{"compound": "K2PtF6 (potassium hexafluoroplatinate(IV))", "space_group": "#164", "method": "DFT (PBE)", "remark": "doubtful", "hole effective mass m_h* harmonically averaged over directions [m_e]": 4.581}
{"compound": "ordered In0.5Al0.5Sb", "space_group": "#160", "method": "DFT (PBE)", "hole effective mass m_h* harmonically averaged over directions [m_e]": 0.080}